Computed values

A C atom (bonded to 3 H and C; one of 2 alike) of intact adsorbed iPrOH on am-Al2O3 with a surface F concentration of 7.2 at./nm² (coverage 0.90 per nm²) was studied in HSE06 ΔSCF on r2SCAN+rVV10 geometries (remark: its lab check passed, but had no case like this; one small patch, and a learned potential made the glass; the surface is metastable, as it has a lower form), where its C 1s BE (vs. E_vac of the adsorbate-free surface, one-point calibration to experiment) equals 291.55 eV.

Within r2SCAN ΔSCF on HSE06 geometries, an N atom (bonded to 3 Si at 1.68 to 1.82 Å; 2.8 Å from the defect's centre; 5.1 Å into the amorphous Si3N4 from the interface at the metal face (0001) of Al0.25Ga0.75N) at an N dangling bond (backed by two Si) (charge -1; 3.2 Å into the amorphous Si3N4 from the interface at the metal face (0001) of Al0.25Ga0.75N) in a stack of Si3N4 on the polar faces of Al0.25Ga0.75N (remark: atoms' shifts narrowly missed their lab check; one small model of the interface; the defect has rebonded away from its first site; includes this model's interface dipole) is found to have a N 1s XPS chemical shift relative to the average binding energy inside defect-free Al0.25Ga0.75N of -0.12 eV.

Within r2SCAN+rVV10, anatase SnO2 (stress-free, space group I41/amd) (remark: not checked against measurements) is found to have an average length of the bonds to tin of 2.059 angstrom, a shortest nearest-neighbour bond length at Sn sites of 2.051 angstrom, a CN_eff(Sn) of 6, a max. Sn displacement from ideal site of 0.00 angstrom and a max. O displacement from ideal site of 0.04 angstrom.

W_3 cluster on the clean m-HfO2(-111) surface (lowest form found, unreacted with the surface) was studied in GGA-PBEsol (remark: the same calculation in r2SCAN+rVV10 missed its lab check; rests on an intact structure that is metastable against reacting with the surface; the flat form isn't level), where its energy gain per atom on clustering of isolated adatoms (positive if clustering is favourable) equals 2.59 eV, its detachment energy of one atom to an isolated adatom equals 3.96 eV, its energy per atom relative to the bulk metal equals 3.74 eV and its E_bind per atom, free-atom reference (positive = stable) equals 5.40 eV.